{"formula": "monoclinic In4AsP3", "sg": "Cm, No. 8", "xc": "DFT-PBE", "energy of mixing from InP and InAs in the P63mc structure [meV/atom]": 5.326}